UPt$_{4}$ [Imma]; r2SCAN meta-GGA; calculated E$_{g}$: 0.0 eV
Mg3MnNi8 [R3m], (01-12) surface; r2SCAN meta-GGA; surface energy per unit area: 1.9 J m⁻²
Sc11Os4 [Fm-3m], (100) surface; r2SCAN meta-GGA; surface energy per unit area: 1.6 J m⁻²
MgTiN$_{2}$ [R$\bar{3}$m], start: r²SCAN; G0W0 from r2SCAN; minimum direct gap from r²SCAN-based G₀W₀: 2.51 eV; smallest vertical gap minus band gap by single-shot GW on r2SCAN orbitals: 1.18 eV